[DFT (PBEsol)] rhombohedral Au₃InSnBi (space group R3, no. 146), [112̄0]–[11̄00] shear strain: +3.6% (remark: without LO-TO splitting): ω_max(Γ) = 152 cm-1
[PET-MAD-S 1.6 (machine-learned potential)] GaScO3 (space group R3c): mean phonon thermal conductivity κph at a temperature of 300 K = 9.285 W/(m·K), 300 K lattice thermal conductivity (LTC) transverse to the c axis = 9.185 W/(m·K), c-axis component of the lattice thermal conductivity tensor at room temperature = 9.486 W/(m·K), mean κ_lat of the monoisotopic crystal at room temperature = 9.319 W/(m·K)
[HLE16] trigonal GaGeO₃ (space group P3̄1m, no. 162): CBM effective mass = 0.31 m_0
[DFT (r2SCAN)] tetragonal Ca₃LaFe₄C₄ (space group I4mm, no. 107), under biaxial strain of -1% in the (100) plane: lowest zone-center optical phonon frequency (negative if imaginary) = 87.64 cm-1
[DFT-LDA] monoclinic ordered BaCaSi₀.₅Ge₀.₅Te₄ (space group Pm, no. 6) (remark: doubtful: it includes the strain energy of another functional's geometry): ΔHf = -0.9 eV per atom
[DFT (r2SCAN)] La2ScGa2 (space group Immm): electronic density of states near the Fermi level (within about 0.2 eV) = 0.919 states/eV per atom, Drude ħω_p (rms average over x, y and z) = 3.109 eV, orientationally averaged ρλ figure of merit = 18.49 10⁻¹⁶ Ω m²
[LAK] tetragonal MgY₂Li (space group P4mm, no. 99): volume per atom = 28 Å^3/atom
[DFT (r2SCAN)] Ca2HgF6 (space group Immm), +2.4% biaxial strain in the (001) plane: lowest zone-center optical phonon frequency (negative if imaginary) = 86.89 cm-1, average electronic part of the relative permittivity = 2.514, static refractive index n(0) averaged over directions = 1.586